[r²SCAN] Ge4Mo2Si2Ti (C2, No. 5): density = 7.378 g/cm³, mean distance to the nearest neighbour = 2.587 Å, lattice constant a = 4.816 Å, lattice constant b = 8.294 Å, lattice constant c = 6.609 Å, β of the conventional cell = 90.03 °
[rev-vdW-DF2] CrTe3Se8 (P-3m1): density = 5.846 g/cm³, mean distance to the nearest neighbour = 2.655 Å, lattice constant a = 7.783 Å, lattice constant c = 5.775 Å, mean distance from Te to its 6 nearest neighbours = 2.823 Å, mean distance from Cr to its 6 nearest neighbours = 2.535 Å